Simulation summary

| Crystal | System | Method | Remark | Result |
|---|---|---|---|---|
| reaction Mo(CH2CHCH2)Cp(CO)2* → Mo(CH2CHCH2)Cp(CO)* + CO* on Mo(110) precovered with 1.7 CH2CHCH2 per nm² | 1.75 nm² cell | RPBE//rev-vdW-DF2 | an adsorbed state may be short-lived | forward activation barrier from the adsorbed reactant 0.19 eV |
| reaction Ru(chd)(CO)3* → Ru(chd)(CO)2* + CO* on Ru(0001) precovered with 7.5 O per nm² | 1.59 nm² cell, chd: 1,3-cyclohexadiene | RPBE//rev-vdW-DF2 | - | forward activation barrier from the adsorbed reactant 0.49 eV; TS energy vs. gas-phase reactant 0.44 eV; transition-state destabilization relative to the clean surface, both energies referenced to the gas (positive = less stable) 1.49 eV |
| dissociation of adsorbed SiCl2I2 into adsorbed SiCl2I and I on Si/Ti-terminated C54 TiSi2(131) (a < b < c setting) | - | optB88-vdW//rev-vdW-DF2 | the same calculation in rev-vdW-DF2 missed its lab check; an adsorbate has partly split; it probably has a faster way to split | forward activation barrier from the adsorbed reactant 0.00 eV |
| reaction Al(EtCp)I2* → AlI2* + (EtCp)* on Al/Co-terminated CoAl(110) | - | rev-vdW-DF2 | this method missed its lab check; a bond is so stretched that an adsorbate may be little more than its pieces; the program warned about an electronic state; the barrier may be far too high, as the path may not begin at the reactant's lowest pose | forward activation barrier from the adsorbed reactant 1.33 eV |
| the reaction Si3H8* → SiH3SiH2SiH2* + H* on Si-terminated hexagonal MoSi2(10-11) | - | rev-vdW-DF2 | this method missed its lab check; the saddle has no imaginary mode on a rigid slab; the saddle is mainly another motion than the bond's breaking | forward activation barrier from the adsorbed reactant 0.30 eV; TS energy vs. gas-phase reactant -0.22 eV |
| reaction Cu(hfac)2* → Cu(hfac)* + hfac* on Al-terminated θ-CuAl2(001) precovered with 15.9 Al per nm² | 1.83 nm² cell, hfac: hexafluoroacetylacetonate | RPBE//rev-vdW-DF2 | it may split as it lands | forward activation barrier from the adsorbed reactant 0.09 eV |
| the reaction IrO(acac)* → Ir(acac)* + O* on Ir(111) | acac: acetylacetonate | rev-vdW-DF2 | this method missed its lab check | forward activation barrier from the adsorbed reactant 0.59 eV |
| breakup of surface-bound SiH3OC(CH3)(CHC(CH3)(O)) into surface-bound acac and SiH3 fragments on the PtSi(011) slab terminated by silicon (bulk cell edges b < a < c) | acac: acetylacetonate | optB88-vdW//rev-vdW-DF2 | the same calculation in rev-vdW-DF2 missed its lab check; a lower, chelated state may have been missed; the saddle is mainly another motion than the bond's breaking | forward activation barrier from the adsorbed reactant 1.14 eV |
| the reaction PF2* → PF* + F* on Rh(111) | - | r2SCAN+rVV10//rev-vdW-DF2 | the same calculation in rev-vdW-DF2 missed its lab check; the slab's lower magnetic state isn't used | forward activation barrier from the adsorbed reactant 0.84 eV |
| SiCl3OC(CH3)(CHC(CH3)(O))(a) fragmentation to acac(a) + SiCl3(a) on (110)-oriented CsCl-type RuSi with Ru and Si in the terminating layer | acac: acetylacetonate | r2SCAN+rVV10//rev-vdW-DF2 | the same calculation in rev-vdW-DF2 missed its lab check; a lower, chelated state may have been missed; DFT didn't follow the whole path | forward activation barrier from the adsorbed reactant 0.71 eV |
| the reaction Ti(NH3)F2* → Ti(NH2)F2* + H* on N/Ti-terminated TiN(100) | - | r2SCAN+rVV10//rev-vdW-DF2 | the same calculation in rev-vdW-DF2 missed its lab check; the barrier may be too low, as DFT didn't follow the whole path | forward activation barrier from the adsorbed reactant 0.69 eV |
| the reaction COH* → CO* + H* on Al/Ir-terminated IrAl(110) | - | r2SCAN+rVV10//rev-vdW-DF2 | the same calculation in rev-vdW-DF2 missed its lab check; the saddle is mainly another motion than the bond's breaking | forward activation barrier from the adsorbed reactant 0.82 eV |